Calculated properties

## CoCu5Sn6 (#148), Li(Cu) defect (site 1 of 3), sublattice concentration 1/20
HSE results
density of states within about 0.4 eV of the Fermi level: 0.344 states/eV per atom